DFT results

Formula  Space group  System  Functional  Remark  Result
amorphous InGaZnO4 (cooled at 3 K/ps)  -  In atom (with a share of the trapped electrons; neighbours O at 2.06, 2.12, 2.46 and 2.51 Å; nearest metal In at 2.96 Å; 1.78 Å from the defect) at an O vacancy (charge 0; the missing O was bonded to 2 In and 1 Zn; nearest metals In at 1.8 Å, In at 1.9 Å, Zn at 2.0 Å, Ga at 3.0 Å and Zn at 3.4 Å)  r2SCAN ΔSCF  not checked against measurements; a learned potential made the glass  EB(In 3d) − ⟨EB(In 3d, defect-free film)⟩ -0.36 eV
amorphous 3:1:2 indium-gallium-zinc oxide  -  In atom (neighbours O at 2.08, 2.09, 2.12, 2.14, 2.26 and 2.27 Å; nearest metal In at 3.13 Å; 2.58 Å from the defect) at interstitial H (charge +1; as a hydroxyl; nearest metals In at 2.4 Å, In at 2.6 Å, In at 2.8 Å, In at 2.9 Å and In at 3.4 Å)  LAK ΔSCF on r2SCAN geometries  not checked against measurements; a learned potential made the glass; without the cell's charged background, about 0.2 eV higher per unit of positive charge  EB(In 3d) − ⟨EB(In 3d, defect-free film)⟩ -0.36 eV
bixbyite In₂O₃  Ia3̄, #206  S substituting for O (S_O), charge 0, atom: In with 5 O at 2.10 to 2.29 Å and 1 S at 2.49 Å, 2.5 Å from the defect  HSE06 ΔSCF on r2SCAN geometries  such values missed their lab check, which had only other elements  indium 3d core-electron binding energy minus its value at the same site in the defect-free lattice 0.10 eV; ΔEB(In 3d) relative to the perfect-crystal In site average 0.12 eV